Calculated properties

TM run on tritin tetraoxide in P21/c, uniaxial [001] strain of -1% finished: calculated smallest valence-to-conduction band gap at the same k-point = 2.071 eV